{"formula": "Bi₂PbCa", "sg": "P4/mmm, No. 123", "xc": "r2SCAN+rVV10", "volume per atom [Å3/atom]": 30.1}
{"formula": "B2 MgAg", "sg": "Pm-3m", "xc": "r²SCAN", "density [g/cc]": 6.09, "signed distance to the hull of all other phases (positive above) [meV per atom]": -29, "E_coh [eV atom⁻¹]": 2.50, "density of states at the Fermi level [per eV per atom]": 0.27, "experiment": "density 6.05 g/cm³ (beta', single crystal, 250 K)"}
{"formula": "CaSnSe2", "sg": "R-3m", "xc": "r2SCAN+rVV10", "calculated bandgap energy [eV]": 1.21}
{"formula": "Pt₈Si", "sg": "Cmmm, No. 65", "xc": "GGA-PBEsol", "density [g/cc]": 19.34, "density of states at the Fermi level [per eV per atom]": 1.25}